Computed values

hydroxylated bixbyite In2O3(111), with 3.4 bridging OH per nm², reaction OH* + tBuOH → OtBu* + H2O (surface group's replacement), 1.78 nm² cell | rev-vdW-DF2//r2SCAN+rVV10 (remark: not checked against measurements; the product isn't quite the equation's) | reaction energy (from the separated reactants to the separated products): -0.28 eV | reaction energy (from the separated reactants to the adsorbed products, before desorption): -0.79 eV | desorption energy of the gaseous product: 0.51 eV
breaking of the silicon-silicon bond in Si(SiH3)F2-SiH3 (a molecular model of silicon) by the OH⁻ ion in water, plus 2 explicit H2O, etchant conc. 1 M, proceeding associatively on a path other than the lowest found | DLPNO-CCSD(T)/CBS//B3LYP-D4 plus ωB97M-V/SMD solvation (remark: this method missed its lab check; rough, as a constrained structure stands in for a saddle) | Gibbs energy barrier at 25 °C (largest rise from the reactants or any minimum reached first): 39.9 kJ/mol
the aqueous equilibrium [Hf(C6H4O2)(OH)4]²⁻ + C6H6O2 ⇌ [Hf(C6H4O2)2(OH)2]²⁻ + 2 H2O, ligand, in any protonation state: catecholate | ωB97M-V/SMD//B3LYP-D4 with 12 explicit outer waters (remark: not checked against measurements, and ωB97M-V/SMD's mean absolute error on binding constants is 2.5 log units) | log10 of the equilibrium constant at 25 °C: 7.1 | standard Gibbs energy of reaction at 25 °C: -40.7 kJ/mol
the gas-phase ligand exchange MoO2(acac)2 + AlCl3 → MoO2(acac)Cl + Al(acac)Cl2, acac: acetylacetonate | ωB97M-V//ωB97X-D3(BJ) (remark: not checked against measurements; part of the path wasn't followed, so the barrier may be higher) | transition-state enthalpy at 298 K (relative to the separated reactants, singlet path): -92.5 kJ/mol